Simulation summary

LuCoO$_{2}$ (R$\bar{3}$m, no. 166) by r²SCAN+U -> mean spins with what they induce (Co) 2 μB
TiCu$_{2}$ (Cmcm, no. 63) by DFT-r2SCAN -> mean spins with what they induce (Ti) 0.68 μB
MgCoRhGa (F-43m) by DFT-r2SCAN -> mean spins with what they induce (Co) 0.93 μB
Ba3FeN3 (P63/m) by DFT-r2SCAN (remark: With all its spins parallel, the crystal lies 53 meV per spin above this order in r2SCAN, which is far more than in the model. So its spins don't follow the model, and none of these values can be relied on) -> mean spins with what they induce (Fe) 2.17 μB
Cs$_{2}$NbI$_{5}$Br (I4mm, no. 107) by r²SCAN+rVV10 -> mean spins with what they induce (Nb) 1 μB
FeAuAl2 (P4/mmm) by DFT-r2SCAN -> mean spins with what they induce (Fe) 1.18 μB
Li$_{2}$AgNiF$_{6}$ (P1, no. 1) by r²SCAN+U -> mean spins with what they induce (Ag) 1 μB, mean spins with what they induce (Ni) 2 μB
Li$_{3}$Ca$_{2}$PtO$_{6}$ (C2/m, no. 12) by DFT-r2SCAN -> mean spins with what they induce (Pt) 0.99 μB
RbLiTcCl$_{6}$ (P$\bar{3}$1c, no. 163) by r²SCAN+rVV10 -> mean spins with what they induce (Tc) 3 μB
C$_{8}$H$_{10}$Br$_{2}$MnN$_{4}$O$_{2}$ (C2/c, no. 15) by r²SCAN+rVV10 -> mean spins with what they induce (Mn) 5 μB
Rb2K2RuO4 (C2/m) by DFT-r2SCAN -> mean spins with what they induce (Ru) 2 μB
C12H36Cl2P4W (I-42m) by r²SCAN+rVV10 -> mean spins with what they induce (W) 2 μB
TmCr$_{4}$Al$_{8}$ (I4/mmm, no. 139) by DFT-r2SCAN -> mean spins with what they induce (Cr) 2.94 μB
LiReF6 (R-3) by DFT-r2SCAN -> mean spins with what they induce (Re) 2 μB
K$_{3}$Mg$_{2}$NiF$_{9}$ (P$\bar{3}$m1, no. 164) by r²SCAN+U -> mean spins with what they induce (Ni) 2 μB
Na$_{2}$IrF$_{6}$ (P4$_{2}$/mnm, no. 136) by DFT-r2SCAN -> mean spins with what they induce (Ir) 1 μB